We ran r2SCAN+rVV10 on Ge-substituted ZrO2 (monoclinic, P21/c) with a Ge cation fraction of 6.25% (clamped to the polar phase's (001) plane at -2% biaxial strain, in its own lowest orientation, one quasi-random Zr30Ge2O64 cell) and found that its mean net Bader charge of Ge is 2.53 e, its mean net Bader charge of Zr is 2.68 e and its mean net Bader charge of O is -1.33 e.
When tetragonal (P42/nmc) Hf0.5Zr0.5O2 doped with 6.25 at.% Ge (cation basis) (clamped to the polar phase's (001) plane at -1% biaxial strain, in its own lowest orientation, one quasi-random Hf15Zr15Ge2O64 cell) is calculated with r2SCAN+rVV10, the mean net Bader charge of Ge is 2.51 e, the mean net Bader charge of Hf is 2.73 e, the mean net Bader charge of Zr is 2.70 e and the mean net Bader charge of O is -1.35 e.